Computed values

K8Sb2Te (space group Immm) / r2SCAN+rVV10 / Te 5s orbital occupancy per atom 1.8 / Te 5s-band center vs. VBM (occupied states) -10.39 eV / Te 5p orbital occupancy per atom 5.3 / Te 5p-band center vs. VBM (occupied states) -2.03 eV
tetragonal Ga2 Ta2 Y1 (space group I4/mmm) / r2SCAN meta-GGA / Y-4d N(E_F) per eV per Y atom 0.49 / Ta-5d N(E_F) per eV per Ta atom 1.04 / Ga-4s N(E_F) per eV per Ga atom 0.011 / Ga-4p N(E_F) per eV per Ga atom 0.28
cubic Cs2 F6 Mn1 (space group Fm-3m) / r2SCAN+U / avg. Bader charge (Cs) 0.94 e / avg. Bader charge (Mn) 2.25 e / avg. Bader charge (F) -0.69 e
monoclinic Np1 O4 Tl1 (space group C2/c) / r2SCAN + spin-orbit coupling / energy separation of the spin-split valence bands 0.00 meV / α (VB spin splitting) 0.00 eV Å / CB spin splitting 0.00 meV / conduction-band spin-splitting coefficient α 0.00 eV Å
Nb3VC2P2 (space group P3m1) / r2SCAN meta-GGA / absorption cross section per unit volume of a small sphere in water from 400 to 700 nm 13 μm²/μm³ / absorption cross section per unit volume of a small sphere in water from 700 to 1350 nm 5.2 μm²/μm³
hexagonal B2 Mn3 Nb1 (space group P6/mmm) / r2SCAN meta-GGA / electric field gradient V_zz at Nb -7.97 ×10²¹ V/m² / η_Q(Nb) 0.00 / magnitude of the Nb quadrupole coupling constant 61.6 MHz / highest ν_NQR(Nb) 10.3 MHz / electric field gradient V_zz at Mn -7.48 ×10²¹ V/m² / η_Q(Mn) 0.33
triclinic C12H14N2O4SZn (space group P-1) / r2SCAN+rVV10 / E_above_hull 181 meV/atom / cohesive energy E_c 4.78 eV atom⁻¹ / ρ 1.81 g/cm³
Rb3V5O14 (space group P31m) / r2SCAN shifted to the HSE06 gap / direct absorption onset at α = 1 μm⁻¹ 3.58 eV / computed E_onset − E_g 0.08 eV / direct absorption onset at α = 10 μm⁻¹ 3.69 eV / direct absorption coefficient at 589 nm 0.00 per μm / maximum theoretical PV efficiency for a 0.5-micrometer-thick absorber (direct absorption only) 0.9 %
Ti2Ga2Al (space group Cmc21) / r2SCAN meta-GGA / formation enthalpy -0.5 eV atom⁻¹
rhombohedral Ac1 Cl6 K1 Li2 (space group R3) / r2SCAN + spin-orbit coupling / energy separation of the spin-split valence bands 1 meV / CB spin splitting 5 meV / conduction-band spin-splitting coefficient α 0.14 eV Å
cubic As1 Ba1 Ni1 (space group P213) / r2SCAN meta-GGA / shortest Ni–As bond length 2.34 Å / shortest Ba–Ni bond length 3.07 Å
rhombohedral Ir3 Mg2 Ta2 (space group R-3m) / r2SCAN meta-GGA / modulus of rigidity (G) 73.3 GPa / E-modulus 190 GPa / lateral contraction ratio ν 0.29 / ρ 13.3 g/cm³ / bulk modulus 147 GPa / universal anisotropy 0.46
tetragonal Ba11 Ir4 O24 (space group I41/a) / HSE06 hybrid DFT / computed smallest direct gap 0.99 eV
tetragonal Ca1 Ga1 Si1 Zn2 (space group I-4m2) / r2SCAN meta-GGA / shortest Zn–Zn distance 2.43 Å / shortest Zn–Ga bond length 2.55 Å / shortest Zn–Si bond length 2.55 Å / shortest Ca–Zn bond length 3.11 Å
rhombohedral P1 Rh2 Sr3 (space group R-3c) / r2SCAN meta-GGA / λ_dip (reflectance) 560 nm / reflectance at the dip minimum 38 %
monoclinic O9 Pb3 Ti2 Zr1 (space group Cm) / r2SCAN meta-GGA / hole effective mass along the b axis 0.47 mₑ / effective mass of holes in a direction inclined at 22° to [10−1] 0.50 mₑ / m*_h (∥ [101]) 1.2 mₑ
tetragonal Ga1 La2 Zn1 (space group P4/mmm) / r2SCAN meta-GGA / absorption cross section per unit volume of a small sphere in water from 400 to 700 nm 17 μm²/μm³ / absorption cross section per unit volume of a small sphere in water from 700 to 1350 nm 3.8 μm²/μm³
Ca2Pd5Ga4 (space group Fmmm) / r2SCAN meta-GGA / shortest Pd–Ga bond length 2.48 Å / shortest Ca–Ga bond length 3.22 Å
monoclinic Ge1 Pd1 S3 (space group C2/m) / r2SCAN+rVV10 shifted to the HSE06 gap / principal refractive index at 589 nm (5° from a) 2.62 / n (λ = 589 nm, E nearly ⊥ ab) 3.10 / refractive index n_b at 589 nm 3.17
hexagonal Ba1 Hg1 Sn1 (space group P63/mmc) / r2SCAN meta-GGA / DOS at the Fermi level 0.087 per eV per atom
triclinic As2 In1 K1 O7 (space group P-1) / r2SCAN meta-GGA / ratio of bulk to shear moduli (K/G) 1.53 / longitudinal acoustic velocity 4.18 km s⁻¹ / shear wave velocity 2.47 km s⁻¹ / average sound velocity 2.74 km s⁻¹ / Debye characteristic temperature 329 K / κ_min 0.83 W/m·K
monoclinic Co3 Mn5 O16 (space group Cm) / r2SCAN+U / 300 K effective density of valence-band states N_V 1.6e+20 cm^-3 / VB1–VB2 splitting in the spin channel of the VBM 0.16 eV / magnitude of the VBM offset between spin channels 0.17 eV
tetragonal Ba1 F2 I1 Na1 (space group P4mm) / r2SCAN + spin-orbit coupling / energy separation of the spin-split valence bands 0.00 meV / CB spin splitting 0.00 meV / conduction-band spin-splitting coefficient α 0.08 eV Å
tetragonal Au5 Cu3 (space group P4/mmm) / r2SCAN meta-GGA / mean imaginary part of the interband dielectric function from 800 to 2500 nm 13